Simulation summary

p(2×2) asymmetric-dimer reconstruction of clean Si(100), surface Si atom (bonded to 3 Si, and to Cl of the adsorbate; 0.5 Å below the adsorbate-free surface's top heavy atom) beside intact adsorbed MoO2Cl2, coverage 0.85 per nm² by r2SCAN ΔSCF on r2SCAN+rVV10 geometries (remark: its lab check passed, but had no case like this; at best metastable, as a reacted form is lower) -> Si 2p3/2 core-level binding energy (CLBE, from the surface's pre-adsorption vacuum level, aligned to one measured peak) 105.21 eV, Si 2p3/2 chemical shift referenced to the substrate's own Si 2p3/2 line 0.97 eV, initial-state component of the Si 2p3/2 binding energy shift with respect to the substrate line 0.97 eV, final-state contribution to the Si 2p3/2 core-level shift relative to the substrate peak 0.00 eV